When N on O's site next to Si on Ge's site in rutile GeO2 (P42/mnm) (charge 0, spin 1/2, about C2v symmetry) is calculated with PBEsol on HSE06 geometries, the total spin-up minus spin-down population of the Ge atoms is -0.01 electrons, the total spin-up minus spin-down population of the N atoms is 0.79 electrons, the total spin-up minus spin-down population of the O atoms is 0.23 electrons and the total spin-up minus spin-down population of the Si atoms is -0.01 electrons.